Calculated properties

Compound, System, Method, Remark, Result
interstitial Zn near the interface of amorphous HfO2 on amorphous In3GaZn2O8, "3.9 Å into the amorphous HfO2 from interface 2, bonded to 5 O at charge +2, Fermi level at the VBM of amorphous In3GaZn2O8, against hcp Zn", HSE, one site in one model; a hybrid's energy for a metal is a doubtful reference; not checked against measurements, formation energy (q = +2) -5.37 eV
Pt(111)/Pca2_1-Hf0.5Zr0.5O2(111)/Pt(111) junction in short circuit, "6 cation planes thick, ordered alloy, fcc Pt strained to fit the film, abrupt single-domain model, polarization counted from cubic fluorite, with 1 O added for each outermost cation at its top interface, polarized away from the top interface", r2SCAN+rVV10, not checked against measurements, bulk value of the average out-of-plane cation–anion polar shift 0.17 angstrom
amorphous 5:1:3 indium-gallium-zinc oxide, "O atom (bonded to 3 In and 1 Zn; 2.47 Å from the defect) at an O vacancy holding one H (charge +1; as H on metal; the missing O was bonded to 3 In and 1 Zn; nearest metals Zn at 1.9 Å, In at 2.1 Å, In at 2.2 Å, In at 2.8 Å and Zn at 3.0 Å)", HSE06 on r2SCAN geometries, such values missed their lab check; a learned potential made the glass, nuclear quadrupole coupling constant C_Q of ¹⁷O 4.48 MHz
"4H-SiC(0001), with one OH on each top Si atom", "ordered monolayer of the aminosilane C14H16F17NSi (O-H* + R-SiMe2(NMe2) → O-SiMe2R* + HNMe2, R = 1H,1H,2H,2H-perfluorodecyl), 3.05 molecules per nm², 1 per cell", BEEF-vdW on rev-vdW-DF2 geometries, "this kind of calculation missed its lab check; on the hexagonally stacked one of this polytype's two terraces; such changes were mostly too negative; the uncoated slab has two close forms, which differ in work function; the reference surface relaxed to a lower form", "work function change upon coating (vacuum level shift, no band bending) 1.00 eV"
gaseous SiH(SiH3)2, name: hydridobis(silyl)silicon, binary-encounter-Bethe (BEB) theory on G0W0 levels//ωB97X-D3(BJ), this method missed its lab check, maximum total electron ionization cross section σ_max 13.9 Å²
bare bixbyite Y2O3(111), "reaction YCl3* + PEt3(g) → YCl3(PEt3)* at a top Y atom (originally bonded to 5 O), 1.94 nm² cell", r2SCAN+rVV10, not checked against measurements; a state may be metastable, ligand uptake energy (negative = exothermic) -0.49 eV
"m-HfO2(-111) surface, adsorbate-free", "reaction TiCl4 → TiCl3* + Cl* (dissociative adsorption), simulation cell of area 1.31 nm²", RPBE//r2SCAN+rVV10, not checked against measurements, reactant adsorption energy (negative if bound) -0.95 eV; final-state energy referenced to the separated reactants -0.62 eV; ΔE from isolated reactants to the product in its lowest-energy configuration found -0.85 eV
"Si(100)-(2×1), with one F on each dimer atom", "one impact of a neutral 25 eV Ne atom, incident along the normal, on a line that passes 1.31 Å from Si 2.5 Å below the top and 0.63 Å from Si 3.9 Å below the top, slab at 0 K, at the moment of the greatest force on the projectile", r2SCAN+rVV10 on r2SCAN geometries, "not checked against measurements; one trajectory, not a mean", potential energy relative to the slab at rest and the projectile at infinity 14.09 eV